ordered MgSe0.6Te0.4 (space group Imm2, no. 44) by DFT (PBEsol) (remark: without LO-TO splitting) => highest-frequency Γ mode without LO–TO splitting 298 cm⁻¹
ScNbO4 (space group C2/m) by MS-PBEl => electron effective mass 1.04 m₀